Simulation summary

Formula	Case	Method	Remark	Result
a-HfO2 with an OH site density of 6.7 sites/nm²	reaction HfCl4 → HfCl3* + Cl* at a full inhibitor layer of FC6H4NH2 (bound by FC6H4NH2 + OH* → C6H5NF* + H2O; 3.3 per nm²), 10 Pa gas pressure, 1.19 nm² cell	transition-state theory on r²SCAN+rVV10	not checked against measurements; from a constrained structure, not a true saddle; one patch of a glass that a learned potential made; the top may be a constrained point on the way into the layer; the top of the way in, as none of the reaction's own was located; with estimated vibrations	log10 of the net rate per site in s⁻¹, ignoring competing reactions (150 °C) -2.9; log10 of the net rate per site in s⁻¹, ignoring competing reactions (250 °C) -2.5; log10 of the net rate per site in s⁻¹, ignoring competing reactions (350 °C) -2.2
TiN(111), with a full layer of F in the places of the next N	MoCl5 adsorbed, 0.93 nm² cell	r²SCAN+rVV10	not checked against measurements	molecular adsorption energy (negative if bound) -0.86 eV